Calculated properties

Formula, Case, Method, Remark, Mean Br-Ru ICOHP (added Br bonded to 2 Ru) [eV], Mean Br-Ru bond order ICOBI (added Br bonded to 2 Ru)
initially clean RuAl(110) after adsorption of 1.0 Br atoms per nm², 1.00 nm² surface cell, r²SCAN+rVV10, from a provisional projection; r2SCAN+rVV10's magnetism here may be an artefact, -1.88, 0.32